DFT results

MgCuVO4 (Cmcm) was studied in r²SCAN, where its mean electronic dielectric constant ε_∞ equals 5.436 and its orientationally averaged refractive index in the long-wavelength limit equals 2.332.
Measurements on MgTiO3 (R-3) find a thermal conductivity of 6.7 W/(m K) (ceramic, 298 K, 1.7% porosity) and a thermal conductivity of 7.53 W/(m K) (commercial dielectric ceramic grade). Measurements on MgTiO3 (geikielite (hexagonal), R-3) find a refractive index of 2.19 (mean index). lithium niobate-type MgTiO3 was studied in PBEsol, where its mean electronic dielectric constant ε_∞ equals 5.158, its direction-averaged lattice contribution to the thermal conductivity at 300 K equals 11.60 W/(m·K), its 300 K lattice thermal conductivity (LTC) transverse to the c axis equals 11.68 W/(m·K), its lattice thermal conductivity κ_L along c at 300 K equals 11.44 W/(m·K), its isotopically pure lattice thermal conductivity κ_pure at 300 K, averaged over x, y and z equals 11.72 W/(m·K) and its orientationally averaged refractive index in the long-wavelength limit equals 2.271.
Within PBEsol, ScAlF6 (Fm-3m) is found to have a mean electronic dielectric constant ε_∞ of 2.100, an orientationally averaged refractive index in the long-wavelength limit of 1.449 and a birefringence (n_e − n_o) of 0.000.
Na3InI2Cl4 (P-1) was studied in r²SCAN, where its mean electronic dielectric constant ε_∞ equals 3.058 and its orientationally averaged refractive index in the long-wavelength limit equals 1.749.